Compound; Symmetry; Theory; Remark; Result; lab value
FeCo3Al4; P4/mmm; r²SCAN; -; "maximum phonon frequency 431 cm-1; mean phonon frequency 276 cm-1; Debye temperature from the mean phonon frequency 530 K; largest phonon band gap 15 cm-1; vibrational energy at 0 K 51.4 meV atom⁻¹; isochoric specific heat capacity (298 K) 0.502 J/g·K"; -
Pd3In7; Im-3m; r²SCAN; -; "maximum phonon frequency 201 cm-1; mean phonon frequency 108 cm-1; Debye temperature from the mean phonon frequency 207 K; largest phonon band gap 0 cm-1; vibrational energy at 0 K 20.1 meV atom⁻¹; isochoric specific heat capacity (298 K) 0.216 J/g·K"; -
Sn3GeTe4; R3m; r²SCAN+rVV10; may be too low, without LO-TO splitting; maximum phonon frequency 153 cm-1; -
ZrF4; P21/c; r²SCAN; -; "maximum phonon frequency 665 cm-1; highest zone-center longitudinal optical phonon frequency 665 cm-1; mean phonon frequency 306 cm-1; Debye temperature from the mean phonon frequency 587 K; largest phonon band gap 76 cm-1; vibrational energy at 0 K 56.9 meV atom⁻¹"; -
GeSb2Se4; R-3m; r²SCAN+rVV10; "has imaginary modes; may be too low, without LO-TO splitting"; maximum phonon frequency 211 cm-1; -
TaNbO5; Cc; r²SCAN; -; "maximum phonon frequency 1001 cm-1; highest zone-center longitudinal optical phonon frequency 1001 cm-1; mean phonon frequency 374 cm-1; Debye temperature from the mean phonon frequency 718 K; largest phonon band gap 119 cm-1; vibrational energy at 0 K 69.6 meV atom⁻¹"; -
Ta2VO6; P42/mnm; r²SCAN+U; -; "maximum phonon frequency 850 cm-1; mean phonon frequency 368 cm-1; Debye temperature from the mean phonon frequency 705 K; largest phonon band gap 0 cm-1; vibrational energy at 0 K 68.4 meV atom⁻¹; isochoric specific heat capacity (298 K) 0.333 J/g·K"; -
Rb4CdCl6; R-3c; r²SCAN+rVV10; -; "maximum phonon frequency 221 cm-1; mean phonon frequency 113 cm-1; Debye temperature from the mean phonon frequency 216 K; largest phonon band gap 0 cm-1; vibrational energy at 0 K 20.9 meV atom⁻¹; isochoric specific heat capacity (298 K) 0.400 J/g·K"; -
Ta3Al3C; Fd-3m; r²SCAN; -; "maximum phonon frequency 649 cm-1; mean phonon frequency 281 cm-1; Debye temperature from the mean phonon frequency 539 K; largest phonon band gap 109 cm-1; vibrational energy at 0 K 52.3 meV atom⁻¹; isochoric specific heat capacity (298 K) 0.229 J/g·K"; -
Ca3Mn(SO4)2(OH)6·3H2O; P63/mmc; r²SCAN+U; -; "maximum phonon frequency 3613 cm-1; highest zone-center longitudinal optical phonon frequency 3613 cm-1; mean phonon frequency 866 cm-1; Debye temperature from the mean phonon frequency 1661 K; largest phonon band gap 1814 cm-1; vibrational energy at 0 K 161.0 meV atom⁻¹"; -
IrGa3; P42/mnm; r²SCAN; "has imaginary modes; may be too low, without LO-TO splitting"; maximum phonon frequency 319 cm-1; -
Ag3SbS4; I-42m; r²SCAN; -; "maximum phonon frequency 360 cm-1; highest zone-center longitudinal optical phonon frequency 355 cm-1; mean phonon frequency 158 cm-1; Debye temperature from the mean phonon frequency 303 K; largest phonon band gap 65 cm-1; vibrational energy at 0 K 29.4 meV atom⁻¹"; -
Y2RuO6; P21/c; r²SCAN; may be too low, without LO-TO splitting; maximum phonon frequency 709 cm-1; -
LaCoB3O7; Cmme; r²SCAN+U; -; "maximum phonon frequency 1328 cm-1; highest zone-center longitudinal optical phonon frequency 1314 cm-1; mean phonon frequency 560 cm-1; Debye temperature from the mean phonon frequency 1075 K; largest phonon band gap 0 cm-1; vibrational energy at 0 K 104.2 meV atom⁻¹"; -
LiLa(CN2)2; P21/m; r²SCAN; -; "maximum phonon frequency 2201 cm-1; highest zone-center longitudinal optical phonon frequency 2201 cm-1; mean phonon frequency 558 cm-1; Debye temperature from the mean phonon frequency 1070 K; largest phonon band gap 690 cm-1; vibrational energy at 0 K 103.7 meV atom⁻¹"; -
Gd4Hf3O12; P-1; r²SCAN; -; "maximum phonon frequency 740 cm-1; mean phonon frequency 323 cm-1; Debye temperature from the mean phonon frequency 621 K; largest phonon band gap 26 cm-1; vibrational energy at 0 K 60.2 meV atom⁻¹; isochoric specific heat capacity (298 K) 0.278 J/g·K"; -
Zr3Cu4Ge2; P-62m; r²SCAN; -; "maximum phonon frequency 267 cm-1; mean phonon frequency 170 cm-1; Debye temperature from the mean phonon frequency 326 K; largest phonon band gap 0 cm-1; vibrational energy at 0 K 31.6 meV atom⁻¹; isochoric specific heat capacity (298 K) 0.314 J/g·K"; -
C4H6CuO6; P21/c; r²SCAN+rVV10; -; "maximum phonon frequency 3084 cm-1; highest zone-center longitudinal optical phonon frequency 3084 cm-1; mean phonon frequency 997 cm-1; Debye temperature from the mean phonon frequency 1913 K; largest phonon band gap 1106 cm-1; vibrational energy at 0 K 185.5 meV atom⁻¹"; -
Ti5Te4; I4/m; r²SCAN; -; maximum phonon frequency 276 cm-1; -
CsHoCdTe3; Cmcm; r²SCAN+rVV10; -; "maximum phonon frequency 175 cm-1; highest zone-center longitudinal optical phonon frequency 175 cm-1; mean phonon frequency 89 cm-1; Debye temperature from the mean phonon frequency 171 K; largest phonon band gap 0 cm-1; vibrational energy at 0 K 16.6 meV atom⁻¹"; -
TiSe5; Cmcm; r²SCAN+rVV10; may be too low, without LO-TO splitting; maximum phonon frequency 350 cm-1; -
zinc blende BN; -; r²SCAN; -; "maximum phonon frequency 1302 cm-1; highest zone-center longitudinal optical phonon frequency 1302 cm-1; mean phonon frequency 857 cm-1; Debye temperature from the mean phonon frequency 1645 K; largest phonon band gap 0 cm-1; vibrational energy at 0 K 159.4 meV atom⁻¹"; zone-centre LO phonon = 1305 cm⁻¹ (cubic, polycrystal, Raman scattering), Debye temperature = 1730 K (cubic, zinc blende)
Sr2Ag(AsO4)2; C2/m; r²SCAN; -; "maximum phonon frequency 911 cm-1; highest zone-center longitudinal optical phonon frequency 895 cm-1"; -
BaBiO2I; Cmcm; r²SCAN; -; "maximum phonon frequency 551 cm-1; highest zone-center longitudinal optical phonon frequency 551 cm-1; mean phonon frequency 198 cm-1; Debye temperature from the mean phonon frequency 380 K; largest phonon band gap 8 cm-1; vibrational energy at 0 K 36.8 meV atom⁻¹"; -